Relaxed structures from a DFT study of interstitial B in Zn2SnO4 (P4122)

They can include metastable forms and reference structures, such as a clean host or a free molecule. Learned potentials proposed many of the starting structures, and made any amorphous part.

A periodic cell (BO64Sn16Zn32, charge +1), relaxed in DD-RSH-CAM with forces of up to 0.33 eV/Å left:
113
Lattice="6.133 6.133 -8.6148 6.133 -6.133 -8.6148 -6.133 6.133 -8.6148" pbc="T T T"
Zn 4.748 6.109 -23.771
O 4.49 5.981 -21.8
O 4.537 3.186 -21.635
O 7.761 3.177 -21.457
Zn 6.123 4.811 -21.541
Zn 4.266 7.606 -20.705
O 2.929 4.54 -19.552
O 6.288 4.56 -19.469
Sn 7.601 3.035 -19.419
O 2.929 1.615 -19.289
O 6.218 1.576 -19.347
O 9.066 1.585 -19.285
O 2.664 7.761 -19.315
Zn 4.589 4.457 -18.491
O 4.758 6.495 -17.825
O 7.715 2.935 -17.361
O 1.571 0.122 -17.286
O 7.702 0.101 -17.293
O 1.594 2.969 -17.346
O 1.676 6.232 -17.269
Sn 3.049 7.688 -17.311
O 1.554 9.108 -17.322
O 4.541 0.124 -17.196
O 10.68 0.113 -17.181
Zn 6.127 1.414 -17.246
Sn 3.051 1.48 -17.241
Sn 9.186 1.464 -17.237
O 4.518 2.985 -17.158
Zn 0.062 7.517 -17.204
Zn 7.709 4.538 -16.12
Zn 1.547 4.603 -16.146
O 3.283 7.658 -15.259
O 3.191 1.643 -15.195
O 6.021 1.632 -15.159
O 9.3 1.627 -15.203
Zn 4.731 0.038 -15.095
O -0.088 1.59 -15.137
Sn -1.456 3.069 -15.091
Sn 4.666 3.118 -15.109
O 5.991 4.644 -15.082
O -0.046 7.691 -15.106
Sn -1.4 9.188 -15.053
O 3.188 -1.586 -14.991
O -0.071 4.534 -14.995
O 3.207 4.601 -14.962
Zn -1.361 6.118 -15.032
O -0.061 10.682 -15.021
Zn 4.708 6.205 -14.87
Zn 1.533 1.546 -13.995
Zn 7.646 1.568 -14.028
Zn 1.571 7.647 -13.993
O 4.532 -2.93 -13.056
O -1.65 3.183 -13.059
O 4.533 3.223 -13.052
Sn 3.064 -1.454 -12.95
Sn 9.161 -1.481 -12.997
O 4.542 -0.085 -13.009
Zn 6.118 -1.384 -12.942
O 7.697 -0.085 -12.923
Zn -0.008 4.675 -12.888
Sn 3.057 4.668 -12.897
Zn 6.127 4.748 -12.925
O -1.569 6.001 -12.936
O 1.571 6.014 -12.854
O 4.534 6.046 -12.899
O 7.699 -2.932 -12.836
O 1.598 -0.076 -12.838
O 7.656 3.235 -12.843
O 1.598 3.163 -12.739
Zn 4.572 1.55 -11.889
Zn -1.553 7.664 -11.862
O 2.979 -1.623 -10.889
O -3.245 4.546 -10.874
Sn 7.586 -3.043 -10.778
O 6.233 -1.553 -10.84
Zn 7.48 0.045 -10.809
Sn 7.463 3.113 -10.776
O 0.11 4.484 -10.777
O 2.957 4.551 -10.844
O 6.177 4.62 -10.821
Zn 1.378 6.128 -10.763
O 6.228 -4.522 -10.719
Zn 1.637 -0.097 -10.684
O 6.121 1.606 -10.703
Sn 1.544 3.089 -10.685
O 2.978 1.59 -10.633
B -0.904 0.957 -10.395
O 0.355 1.461 -10.302
Zn 4.627 -1.556 -9.686
Zn -1.581 4.613 -9.711
Zn 4.589 4.603 -9.652
Zn 6.134 -4.701 -8.623
O 1.754 0.043 -8.571
Sn 3.209 1.44 -8.59
O 1.712 2.941 -8.648
O 4.54 -3.197 -8.52
O 4.656 0.063 -8.544
O 4.615 2.933 -8.49
O -1.617 2.982 -8.513
Zn 0.339 1.414 -8.263
Zn -4.595 4.62 -7.553
Zn 1.562 4.62 -7.531
O 3.267 1.565 -6.539
Sn -1.462 3.11 -6.482
O -0.092 1.596 -6.413
O 3.191 4.462 -6.408
O -0.1 4.577 -6.438
O 3.211 -1.586 -6.35
Zn 1.629 1.55 -5.337
Sn 3.046 -1.463 -4.303
O 1.575 -0.087 -4.261
Zn -1.541 1.581 -3.204
Zn 1.404 0.029 -2.157

A periodic cell (BO64Sn16Zn32, net moment 1 μB), relaxed in DD-RSH-CAM:
113
Lattice="6.133 6.133 -8.6148 6.133 -6.133 -8.6148 -6.133 6.133 -8.6148" pbc="T T T"
Zn 4.734 6.116 -23.676
O 6.041 4.554 -23.605
O 4.549 3.213 -21.607
O 4.547 6.033 -21.566
Sn 3.067 4.678 -21.521
Zn 6.127 4.726 -21.511
O 7.737 3.187 -21.414
Zn 4.565 7.676 -20.462
O 2.921 4.542 -19.479
Sn 7.587 3.057 -19.37
O 6.225 4.54 -19.414
O 2.942 1.57 -19.299
O 6.233 1.567 -19.325
O 9.073 1.587 -19.267
O 2.903 7.791 -19.329
Zn 4.562 4.567 -18.299
O 1.405 6.575 -17.572
O 1.596 9.17 -17.393
O 7.718 0.078 -17.275
O 1.586 2.729 -17.341
O 7.725 2.912 -17.323
Sn 3.068 7.691 -17.298
O 4.58 0.055 -17.18
O 10.692 0.095 -17.165
Zn 0.016 1.354 -17.214
Sn 3.082 1.371 -17.244
Zn 6.138 1.388 -17.23
Sn 9.2 1.438 -17.22
O 4.454 6.242 -17.213
O 4.525 2.9 -17.13
B 0.612 5.608 -17.029
Zn 7.657 4.571 -16.151
Zn 1.525 4.199 -15.932
O 3.196 1.554 -15.179
O 9.313 1.568 -15.171
O 3.155 7.739 -15.248
Zn 4.733 -0.016 -15.061
O -0.098 1.555 -15.091
O 6.036 1.56 -15.132
Sn 4.676 3.036 -15.08
O 6.001 4.554 -15.063
Zn 4.674 6.119 -15.115
O -0.089 7.752 -15.141
O 3.197 -1.604 -14.962
O 9.324 -1.587 -14.95
Sn -1.495 3.023 -15.015
Zn -1.287 6.125 -15.016
Sn -1.47 9.212 -15.033
O 3.202 4.472 -14.939
O -0.158 4.441 -14.746
Zn 1.542 1.51 -13.968
Zn 7.667 1.573 -14.018
Zn 1.54 7.669 -13.998
O 4.53 -2.958 -13.04
Zn 6.136 -1.455 -12.96
O 4.555 -0.115 -12.972
O -1.721 3.161 -12.98
O 4.539 3.204 -13.034
Zn 6.108 4.761 -12.968
O 4.52 6.048 -13.009
Sn 3.07 -1.471 -12.908
O 7.706 -0.088 -12.929
O 7.687 3.251 -12.88
Sn 3.054 4.668 -12.91
O 1.582 6.043 -12.858
O -1.592 6.065 -12.948
O 7.736 -2.935 -12.818
O 1.582 -0.119 -12.847
O 1.606 3.17 -12.799
Zn -0.036 4.731 -12.818
Zn 4.511 1.561 -11.896
Zn 4.582 7.661 -11.859
Zn -1.544 7.689 -11.831
Zn 7.429 0.121 -10.976
O 6.253 -1.59 -10.89
O 2.918 4.542 -10.867
O -3.212 4.59 -10.911
O 6.199 4.611 -10.858
Sn 7.605 -3.076 -10.755
O 2.967 -1.621 -10.848
Zn 1.382 -0.002 -10.76
O 6.165 1.708 -10.834
Sn 1.441 3.049 -10.761
Sn 7.579 3.147 -10.844
O 0.093 4.547 -10.805
Zn 1.419 6.133 -10.764
O 6.211 -4.54 -10.743
O 0.058 1.578 -10.71
O 2.883 1.581 -10.706
Zn 4.645 -1.71 -9.742
Zn -1.564 4.595 -9.727
Zn 4.576 4.647 -9.72
Zn 6.018 1.815 -8.754
O 1.493 0.058 -8.669
O 1.578 2.921 -8.707
O -4.546 6.157 -8.684
Zn -0.043 1.374 -8.628
Sn 3.01 1.439 -8.591
O 4.538 -3.24 -8.471
O 5.402 -0.266 -8.523
O -1.589 2.965 -8.531
O 4.524 3.056 -8.481
Zn -4.599 4.602 -7.507
Zn 1.548 4.582 -7.533
O -0.128 1.566 -6.531
O 3.217 1.595 -6.507
Sn -1.469 3.059 -6.471
O 3.199 -1.571 -6.391
O -0.097 4.532 -6.416
Zn 1.524 1.562 -5.392
Sn 3.045 -1.411 -4.348
O 1.549 -0.072 -4.29
Zn 1.383 0.029 -2.183

A periodic cell (BO64Sn16Zn32, charge -1), relaxed in DD-RSH-CAM with forces of up to 0.14 eV/Å left:
113
Lattice="6.133 6.133 -8.6148 6.133 -6.133 -8.6148 -6.133 6.133 -8.6148" pbc="T T T"
Zn 4.734 6.113 -23.674
O 6.041 4.559 -23.583
O 4.548 3.228 -21.61
O 4.54 6.044 -21.568
Sn 3.066 4.684 -21.523
Zn 6.115 4.706 -21.525
O 7.745 3.174 -21.415
Zn 4.554 7.687 -20.471
O 2.926 4.543 -19.476
Sn 7.587 3.053 -19.372
O 6.208 4.52 -19.435
O 2.945 1.579 -19.293
O 6.23 1.564 -19.328
O 9.074 1.582 -19.265
O 2.907 7.815 -19.34
Zn 4.566 4.58 -18.291
O 1.45 6.585 -17.6
O 1.604 9.174 -17.396
O 7.722 0.067 -17.272
O 1.582 2.731 -17.334
O 7.711 2.901 -17.325
Sn 3.074 7.705 -17.302
O 4.577 0.06 -17.176
O 10.698 0.122 -17.161
Zn 0.016 1.368 -17.21
Sn 3.079 1.375 -17.239
Zn 6.142 1.379 -17.232
Sn 9.195 1.442 -17.216
O 4.452 6.25 -17.207
O 4.526 2.902 -17.119
B 0.723 5.599 -17.004
Zn 7.636 4.569 -16.163
Zn 1.511 10.722 -16.121
Zn 1.561 4.2 -15.893
O 3.193 1.56 -15.172
O 9.308 1.582 -15.168
O 3.154 7.745 -15.248
Zn 4.741 -0.029 -15.065
O -0.104 1.564 -15.086
O 6.036 1.554 -15.128
Sn 4.682 3.032 -15.065
Zn 4.68 6.116 -15.12
O -0.098 7.746 -15.134
Sn -1.488 9.21 -15.062
O 3.197 -1.603 -14.961
Sn -1.498 3.04 -15.022
O 6.006 4.545 -15.045
Zn -1.315 6.138 -15.043
O 9.318 -1.563 -14.949
O 3.232 4.475 -14.917
O -0.162 4.449 -14.753
Zn 1.533 1.517 -13.951
Zn 7.67 1.576 -14.011
Zn 1.528 7.663 -14.011
O 4.531 -2.956 -13.037
Zn 6.139 -1.46 -12.961
O 4.556 -0.122 -12.982
O -1.728 3.168 -12.989
O 4.543 3.201 -13.024
Zn 6.111 4.768 -12.962
O 4.525 6.054 -12.997
Sn 3.065 -1.471 -12.906
O 1.564 -0.134 -12.869
O 7.703 -0.081 -12.923
O 7.688 3.253 -12.872
Sn 3.061 4.672 -12.894
O -1.586 6.057 -12.938
O 1.588 6.05 -12.854
O 7.728 -2.92 -12.806
O 1.595 3.195 -12.814
Zn -0.027 4.732 -12.824
Zn 4.48 1.554 -11.891
Zn -1.547 7.699 -11.851
Zn 4.583 7.667 -11.853
Zn 7.413 0.126 -10.978
O 2.964 -1.631 -10.852
O 6.247 -1.586 -10.893
O 2.927 4.547 -10.859
O -3.212 4.596 -10.906
O 6.207 4.626 -10.866
Zn 1.327 0.008 -10.784
O 2.814 1.551 -10.819
O 6.151 1.71 -10.847
Sn 1.451 3.043 -10.757
Sn 7.568 3.15 -10.833
O 0.1 4.547 -10.798
Zn 1.421 6.127 -10.76
O 6.215 -4.533 -10.738
Sn 7.605 -3.064 -10.746
O 0.029 1.599 -10.724
Zn 4.641 -1.666 -9.723
Zn -1.559 4.598 -9.732
Zn 4.594 4.654 -9.701
Zn 5.954 1.758 -8.774
O 1.371 0.005 -8.704
O 1.606 2.863 -8.72
O -4.547 6.16 -8.677
Sn 3.042 1.246 -8.62
Zn -0.03 1.403 -8.619
O 4.525 -3.226 -8.472
O 5.519 -0.328 -8.51
O -1.578 2.974 -8.53
O 4.627 3.151 -8.467
Zn 1.568 4.527 -7.559
O -0.137 1.563 -6.509
Sn -1.474 3.055 -6.467
O 3.183 -1.564 -6.392
O 3.202 1.629 -6.433
O -0.09 4.52 -6.424
Zn 1.538 1.574 -5.389
Sn 3.045 -1.406 -4.347
O 1.55 -0.067 -4.281
Zn 1.39 0.037 -2.181

A periodic cell (BO64Sn16Zn32, charge +2, net moment 1 μB), relaxed in DD-RSH-CAM with forces of up to 0.21 eV/Å left:
113
Lattice="6.133 6.133 -8.6148 6.133 -6.133 -8.6148 -6.133 6.133 -8.6148" pbc="T T T"
O 6.05 4.59 -23.666
Zn 4.712 6.155 -23.734
O 4.562 3.252 -21.63
Zn 6.138 4.829 -21.631
O 4.527 6.052 -21.633
O 7.646 3.27 -21.404
Zn 4.4 7.724 -20.653
O 2.866 4.538 -19.535
Sn 7.639 3.054 -19.382
O 2.935 1.619 -19.273
O 9.055 1.601 -19.278
O 6.193 1.686 -19.329
O 6.024 4.977 -19.273
O 2.926 7.756 -19.331
B 5.623 6.21 -18.786
Zn 4.309 4.263 -18.324
O 4.73 6.216 -17.731
O 7.713 2.996 -17.359
O 1.638 9.062 -17.352
O 1.55 0.081 -17.289
O 7.687 0.128 -17.301
O 1.61 2.948 -17.342
O 1.694 6.214 -17.31
Sn 3.113 7.62 -17.306
O 4.541 0.073 -17.175
O 10.666 0.115 -17.185
Sn 3.032 1.412 -17.217
Zn 6.111 1.402 -17.224
Sn 9.191 1.476 -17.225
Zn 0.067 7.527 -17.219
O 4.533 2.864 -17.096
Zn 1.552 4.588 -16.151
Zn 1.534 10.712 -16.188
O 3.286 7.631 -15.254
O 3.196 1.596 -15.171
O 9.324 1.63 -15.189
Zn 4.753 0.019 -15.083
O -0.102 1.6 -15.131
O 6.04 1.603 -15.129
Sn -1.45 3.1 -15.103
Sn 4.678 3.079 -15.058
O 6.008 4.609 -15.06
Zn -1.37 6.152 -15.06
O -0.054 7.732 -15.136
Sn -1.418 9.223 -15.072
O -0.074 4.573 -15.027
O 3.218 4.573 -14.971
Zn 4.748 6.171 -14.874
Zn 1.538 1.569 -14.026
Zn 7.674 1.573 -14.013
Zn 1.549 7.663 -14.007
O -1.586 3.24 -13.051
O 4.491 -2.949 -13.036
Sn 3.066 -1.458 -12.973
Sn 9.172 -1.449 -12.966
O 4.544 -0.092 -12.986
O 4.546 3.216 -13.02
O -1.569 6.059 -12.967
Zn 6.132 -1.381 -12.928
O 1.599 -0.071 -12.864
O 7.706 -0.072 -12.894
Zn -0.006 4.742 -12.928
Sn 3.067 4.689 -12.913
Zn 6.142 4.726 -12.898
O 4.553 6.038 -12.894
O 1.575 6.053 -12.853
O 7.708 -2.925 -12.834
O 1.585 3.186 -12.775
O 7.723 3.225 -12.834
Zn 4.657 1.561 -11.886
Zn -1.572 7.699 -11.869
O 2.926 -1.586 -10.885
O -3.196 4.548 -10.88
O 2.942 4.586 -10.864
Sn 7.546 -3.079 -10.782
O 6.207 -1.575 -10.839
Zn 7.512 0.002 -10.795
Zn 1.805 0.064 -10.839
Sn 7.574 3.09 -10.784
O 0.085 4.508 -10.808
O 6.222 4.563 -10.813
Zn 1.377 6.166 -10.771
O 6.21 -4.559 -10.707
O -0.048 1.262 -10.704
O 6.237 1.581 -10.71
O 2.966 1.66 -10.659
Sn 1.525 3.143 -10.744
Zn 4.63 -1.543 -9.672
Zn -1.565 4.593 -9.698
Zn 4.605 4.617 -9.682
O 1.61 0.165 -8.686
O 1.619 2.961 -8.726
Zn 6.12 -4.73 -8.615
O 4.603 0.104 -8.571
Sn 3.155 1.485 -8.588
O 4.537 -3.183 -8.527
O -1.495 2.87 -8.522
O 4.576 2.958 -8.506
Zn 0.204 1.595 -8.35
Zn 1.549 -1.503 -7.53
Zn 1.548 4.66 -7.52
O 3.232 1.614 -6.551
Sn -1.457 3.071 -6.454
O 3.208 -1.552 -6.369
O -0.086 1.572 -6.426
O -2.949 4.499 -6.387
O 3.2 4.544 -6.385
O -0.099 4.553 -6.416
Zn 1.602 1.555 -5.334
Sn 3.064 -1.422 -4.317
O 1.574 -0.081 -4.248
Zn -1.546 1.557 -3.198
Zn 1.391 0.004 -2.154
